[r2SCAN meta-GGA] MnAg3Pt5 (Imm2) (remark: doubtful: it includes the strain energy of another functional's geometry): heat of formation = -0.1 eV atom⁻¹